Simulation summary

Sr2AgGa in #225 by MACE-MPA-0 (machine-learned potential) -> bulk modulus 27 GPa
W3TiC2Si2 in #156 by PBEsol+SOC -> density of states within about 0.2 eV of the Fermi level 0.459 states/eV per atom